DFT results

Formula; Space group; Case; Functional; Lowest optical phonon at the zone centre (negative if imaginary) [cm⁻¹]
IrSnTe; P2_1/c; -1.5% biaxial strain in the (001) plane; PET-OMat-S (machine-learned potential); 65.79